orthorhombic GaAu [Pnma], r2SCAN-relaxed structure, b < a < c by r2SCAN+SOC + Boltzmann transport with a constant mean free path (remark: not checked against measurements) -> transverse ordinary magnetoresistance Δρ/ρ_0 (three-axis mean, B × mean free path = 100 T·nm) 1.8 %, transverse ordinary magnetoresistance Δρ/ρ_0 (three-axis mean, B × mean free path = 1000 T·nm) 47 %, orbital magnetoresistance with field parallel to current (average of three axes, B times mean free path = 100 T nm) 0.69 %, orbital magnetoresistance with field parallel to current (average of three axes, B times mean free path = 1000 T nm) 13 %
diamond (Fd-3m) with B on 1.56% of the C sites (2.8×10²¹ cm⁻³), periodic array of neutral dopants, at the undoped r2SCAN lattice, no spin-orbit coupling by TASK on r2SCAN geometries (remark: not checked against measurements) -> Fermi level depth below the valence band maximum (undoped host, rigid-band approximation, same hole concentration) 0.597 eV, g(E_F) of the undoped host in the rigid-band model at equal hole concentration 7.3e+21 per eV per cm³
amorphous In-Ga-Zn oxide (In:Ga:Zn = 4:1:1), O atom (bonded to 3 In and 1 Zn; 3.69 Å from the defect) at an O vacancy (charge 0; the missing O was bonded to 4 In; nearest metals In at 1.7 Å, In at 1.9 Å, In at 2.4 Å, In at 2.7 Å and In at 3.5 Å) by HSE06 on r2SCAN geometries (remark: such values missed their lab check; a learned potential made the glass) -> electric quadrupole coupling constant C_Q of the O-17 nucleus -3.80 MHz
fragmentation of adsorbed SiI₃CH₂CHCH₂ into CH₂CHCH₂ and SiI₃ adspecies on Si-terminated CoSi₂(111) by rev-vdW-DF2 (remark: this method missed its lab check) -> reaction barrier measured from the adsorbed reactant 1.17 eV, transition-state energy relative to the gas-phase reactant 0.23 eV
gas-phase reaction Al(C2H5)3 → AlH(C2H5)2 + C2H4 by CCSD(T)//PBE0-D3(BJ) (remark: the same calculation in ωB97M-V missed its lab check) -> reaction enthalpy Δ_rH at T = 298 K 115.4 kJ mol⁻¹
monoclinic WO₃ [P2₁/c], Sb_{W} center, μ_i = μ_i(pure element) for every species by r2SCAN with HSE06 band edges (remark: not checked against measurements) -> defect formation energy with E_F halfway between the VBM and CBM 5.19 eV, favored charge state for the Fermi level at the gap center -1 e
amorphous InGaZnO4 of low density (5.24 g/cm³), Ga atom (bonded to 4 O at 1.79 to 1.87 Å), defect-free, quenched sample 2 by LAK on r2SCAN geometries (remark: such values missed their lab check; a learned potential made the glass) -> ⁷¹Ga NMR quadrupolar coupling parameter C_Q -19.7 MHz
Ir(111) slab with a p(2×2) array of O adatoms in threefold fcc positions (¼ monolayer), Si atom (in HISi; bonded to H and I, and to O and Ir of the surface) of reacted SiH2I2 (split into HISi (on Ir and O), OH (with O from the slab, with no bond to the surface) and I (on Ir)), at a coverage of 0.98/nm² by RPBE ΔSCF on r2SCAN+rVV10 geometries (remark: its lab check passed, but had no case like this; other products may be lower) -> binding energy E_b of the silicon 2p3/2 level with respect to the Fermi energy after calibration to one experimental line 100.37 eV
clean (111) facet of Cu, reaction CF3COOH → O2CCF3* + H*, 0.88 nm² periodic slab model by RPBE//r2SCAN+rVV10 (remark: not checked against measurements) -> ΔE_r for forming the adsorbed products from the non-interacting reactants 0.01 eV
reaction of [Ru(OH)₄(H₂O)₂] with H₂O₂ in water to give [Ru(HO₂)(OH)₃(H₂O)₂] and H₂O, ligand, in any protonation state: peroxide by ωB97M-V/C-PCM//B3LYP-D4 with no outer waters (remark: not checked against measurements, and ωB97M-V/SMD's mean absolute error on binding constants is 8.1 log units) -> logarithmic equilibrium constant log K at 25 °C 4.8
amorphous In-Ga-Zn oxide (In:Ga:Zn = 5:1:6), In atom (with a share of the trapped electrons; neighbours O at 2.15, 2.21, 2.24 and 2.26 Å; nearest metal Zn at 2.72 Å; 4.64 Å from the defect) at an O vacancy holding one H (charge -1; as H on metal; the missing O was bonded to 1 In, 1 Ga and 2 Zn; nearest metals Zn at 1.9 Å, Ga at 1.9 Å, In at 2.2 Å, Zn at 2.3 Å and Zn at 3.4 Å) by HSE06 ΔSCF on r2SCAN geometries (remark: not checked against measurements; a learned potential made the glass; it may ionize in a larger cell; metals trap two of the electrons, and in HSE06 such forms are almost never as stable as charge +1; without the cell's charged background, about 0.2 eV higher per unit of positive charge) -> In 3d core-level shift (CLS) from the mean In binding energy in the pristine film -0.75 eV
SiHCl₃(ads) on TiSi(210) (Si-term., b < c < a) by optB88-vdW//rev-vdW-DF2 (remark: the same calculation in rev-vdW-DF2 missed its lab check; some starts fell apart, so it may be short-lived) -> adsorption energy E_ads (negative = bound) -1.40 eV, E_form (ref. HCl(g), SiH₄(g), H₂(g)) -3.90 eV
amorphous Si3N4 with 4.3 NH2 and 4.3 NH per nm², reaction [C2H4S2]H* + MoO2Cl2 → [C2H4S2]MoO2Cl* + HCl at a full inhibitor layer of 1,2-ethanedithiol (bound by ethanedithiol + NH2* → C2H5S2* + NH3; 3.4 per nm²), 1.16 nm² cell by rev-vdW-DF2//r2SCAN+rVV10 (remark: not checked against measurements; its edge-sharing tetrahedra may be unusually reactive; one patch of a glass that a learned potential made; the reference layer relaxed to a lower form; the slab has a lower form) -> TS energy relative to separated reactants 0.29 eV, energy barrier with respect to the adsorbed state 0.83 eV, ΔE_r for forming the adsorbed products from the non-interacting reactants -0.31 eV, ΔE_r for non-interacting reactants going to non-interacting products 0.01 eV
aluminum-doped ZrO₂ in the polar Pca2_1 phase, Al on 6.25% of cation sites with compensating V_O on 1.56% of O sites, (111) layer strained biaxially by +2%, random alloy modelled by a single Zr₃₀Al₂O₆₃ SQS, no domain walls, long axis as 1 and polarization direction as 3, fluorite taken as the nonpolar reference by PBEsol (remark: not checked against measurements) -> elastic stiffness constant C11 210 GPa, elastic stiffness constant C22 281 GPa, elastic stiffness constant C33 346 GPa, elastic stiffness constant C23 89 GPa, elastic stiffness constant C13 53 GPa, elastic stiffness constant C12 36 GPa
gas-phase dissociation SiH2(PMe3)⁺ → SiH(PMe3)⁺ + H by ωB97M-V//ωB97X-D3(BJ) (remark: not checked against measurements) -> ΔE_diss(0 K) 2.68 eV
gas-phase reaction Ga(NHMe)3 → GaH(NHMe)2 + HN=CH2 by PBE0-D3(BJ) -> imaginary frequency of the transition state (absolute value) 595 cm^-1, d(C-H) of the breaking bond in the transition state 1.735 Å, d(Ga-N) of the breaking bond in the transition state 2.065 Å, forming Ga-H bond length in the transition state 1.700 Å
amorphous HfO2 with 6.7 OH per nm², reaction O-H* + Hf(MeCp)2Me2 → O-Hf(MeCp)Me2* + MeCpH (Hf(MeCp)2Me2 = dimethylbis(methylcyclopentadienyl)hafnium) at a full inhibitor layer of (dimethylamino)trimethylsilane (bound by SiMe3(NMe2) + H* → SiC3H9* + C2H7N; 2.5 per nm²), less one molecule per cell,, 1.19 nm² cell by r2SCAN+rVV10 (remark: one patch of a glass that a learned potential made) -> Bader charge on the reacting Hf atom in the transition state 2.31 e, Bader charge on the reacting C atom in the transition state -0.24 e
Ru(0001) with its terrace covered by 1.0 F per nm², etch step *RuF3 + *F → RuF4(g) (the Ru is an adatom, and takes F from the terrace), in-plane supercell area: 1.01 nm2 by rev-vdW-DF2//r2SCAN+rVV10 (remark: not checked against measurements; a higher saddle may lie on the way; the open-shell product is less sure) -> E_a,overall (largest rise from any state to a later one, incl. desorption) 4.49 eV
cubic PbSe [Fm3̄m], cation-plane coherent twin interface on (111), with a periodicity of 28 Å by r2SCAN (remark: not checked against measurements) -> calculated band gap of the perfect crystal 0.668 eV
amorphous indium gallium zinc oxide with an atomic ratio of In:Ga:Zn = 2:3:1, O atom (bonded to 2 In and 1 Ga; 3.82 Å from the defect) at interstitial H (charge -1; as a hydroxyl; nearest metals Ga at 2.4 Å, In at 2.6 Å, Ga at 2.6 Å, In at 3.0 Å and Zn at 3.1 Å) by r2SCAN (remark: not checked against measurements; a learned potential made the glass; metals trap two of the electrons, and in HSE06 such forms are almost never as stable as charge +1; without the cell's charged background, about 0.2 eV higher per unit of positive charge; with the core hole its sign may differ) -> O 1s binding energy shift without final-state effects, relative to the O average in the defect-free film -0.47 eV, initial-state O 1s core-level shift (CLS) from the same atom's binding energy in the pristine structure -0.06 eV
Si, Osᵢ center, charge -1, spin 1/2, about D2d symmetry, nucleus: Si with 4 Si at 2.35 to 2.36 Å, 4.48 Å from the atom with the most spin, mean of 4 alike by PBEsol on HSE06 geometries (remark: the isotropic part lacks core polarization) -> ²⁹Si isotropic hf coupling (A_xx + A_yy + A_zz)/3 1.44 MHz, anisotropic ²⁹Si hyperfine constant b (A∥ = a + 2b) -0.06 MHz
α-Al2O3 [R-3c], La on Al's site next to interstitial O, charge +1, C1 symmetry by RPBE at r2SCAN's lattice -> bond length r(O–O) in the defect center 1.379 Å
perovskite SrTiO₃:Ca (7 Ca_Sr per 8 f.u.), one quasi-random cell, stress-free, space group Pm, pseudocubic axes a ≤ b ≤ c, single domain at 0 K and fixed strain by PBEsol (remark: the same calculation in r2SCAN+rVV10 missed its lab check; a very soft mode makes the permittivity uncertain along one axis; functionals disagree over twofold along one direction; functionals disagree on how polar it is; the cell is polar, so this may be a frozen ferroelectric's response; omits the quantum motion that keeps real SrTiO3 non-polar) -> ⟨ε_s⟩ 530, ε_s along a 520, ε_b(0) 720, c-axis static κ 359
vacancy-compensated Ga-doped ZrO₂ (monoclinic, P21/c) with 6.25% Ga on cation sites and 1.56% vacancies on O sites, -2% biaxial strain relative to the polar phase's (001) plane, lowest-energy orientation for this phase, one Zr₃₀Ga₂O₆₃ SQS cell by r2SCAN (remark: not checked against measurements) -> shortest cell edge in the pseudocubic setting 4.960 Å, intermediate pseudocubic lattice constant 5.175 Å, largest of the three pseudocubic cell lengths 5.396 Å
two-atom system of uncharged Xe and Pt in free space, lowest state found, referenced to the free atoms by scalar-relativistic Hartree-Fock (remark: not checked against measurements) -> potential energy of interaction with the atoms 0.4 Å apart 8915.0 eV, potential energy of interaction with the atoms 0.45 Å apart 6225.4 eV, potential energy of interaction with the atoms 0.5 Å apart 4507.3 eV, potential energy of interaction with the atoms 0.6 Å apart 2528.9 eV, potential energy of interaction with the atoms 0.7 Å apart 1470.5 eV, potential energy of interaction with the atoms 0.8 Å apart 884.6 eV
gas-phase dissociative electron attachment e⁻ + SnH(NMe2)2 → Sn(NMe2)2 + H⁻ by ωB97M-V//ωB97X-D3(BJ) (remark: not checked against measurements) -> thermochemical threshold at 0 K 0.41 eV
wurtzite AlN with Zn on 16.7% of the cation sites and Hf on 16.7% of the cation sites, (0001) film at +1% biaxial strain, one quasi-random Al32Zn8Hf8N48 cell, single domain by LDA (remark: not checked against measurements) -> e33 piezoelectric coefficient 2.65 C/m², e31 piezoelectric coefficient -0.68 C/m², e15 piezoelectric coefficient -0.27 C/m², effective piezoelectric stress coefficient e31,f of a clamped film -2.16 C/m²
rhombohedral MoS₂, Clᵢ center by r2SCAN+rVV10 with HSE06 band edges (remark: a lower state may be missing) -> max. stable charge state q 1 e, minimum stable charge state -1 e
electron-impact ion-pair formation from gas-phase RuO₂I₂ giving RuOI₂⁺ and O⁻ by ωB97M-V//ωB97X-D3(BJ) (remark: not checked against measurements) -> thermochemical threshold at 0 K 11.40 eV
aqueous cleavage of the Si-O bond of SiF2-O in the ring SiF2O(SiH2O)2 (a cluster model of strained SiO2) by water (helped by H3PO4), 1 M etchant, 3 more waters treated explicitly, associative channel by LC-ωPBE-D3(BJ)/SMD//B3LYP-D4 (remark: this method missed its lab check; in ωB97M-V/SMD it lies below a neighboring minimum, so is no barrier from that side) -> ΔG(separated reactants → TS2) at 25 °C (H transfer) 24.3 kJ mol⁻¹, Gibbs free energy of TS3 (Si-O bond cleavage and H transfer) relative to the separated reactants at 25 °C 27.4 kJ mol⁻¹
pristine (100) surface of TiN, bis(cyclopentadienyl)ruthenium adsorbed on a full inhibitor layer of bis(dimethylamino)dimethylsilane (bound by SiMe2(NMe2)2 → SiC4H12N* + C2H6N*; 1.1 per nm²), 1.78 nm² periodic slab model by transition-state theory on rev-vdW-DF2//r2SCAN+rVV10 (remark: not checked against measurements; its electronic state is in doubt; with estimated vibrations) -> Arrhenius activation energy for molecular desorption (250 °C) 0.42 eV, log10(k_des/s⁻¹) for molecular desorption at 150 °C 11.3, log10(k_des/s⁻¹) for molecular desorption at 250 °C 12.3, log10(k_des/s⁻¹) for molecular desorption at 350 °C 12.9
rearranged form of bare C54-TiSi2(001), after adsorbing 15.3 Cl per nm², in-plane supercell area: 1.57 nm2 by r2SCAN+rVV10 (remark: a rebuilt layer, which a real surface needn't reach; from a provisional projection) -> average ICOHP of the intact Ti–Si back bonds before surface modification (lifted surface Ti bonded to 5 added Cl) -2.03 eV, mean ICOHP of unbroken Ti–Si backbonds after surface modification (lifted surface Ti bound to 5 added Cl) -2.18 eV